First-principles data

Compound & Space group & System & Method & Conduction band minimum below the vacuum level [eV] \\
\hline
InGaTe$_3$ (indium gallium telluride) & Cc & (0 1 0) surface, film 12.8 angstroms in thickness & HSE12s & 4.18 \\
AgHg$_2$InS$_4$ (silver mercury indium sulfide) & Cm & (0 1 0) surface, film 10.3 angstroms in thickness & GGA-PBEsol & 4.71 \\
CdHgS$_2$ (cadmium mercury sulfide) & P$\bar{4}$m2 & (1 0 0) surface, film 14.5 angstroms in thickness & r²SCAN & 4.87 \\
Ca$_2$GeP$_2$ (1 0 0) surface & Cmc2$_1$ & film 7.6 angstroms in thickness & PBEsol+D3(BJ) & 2.65 \\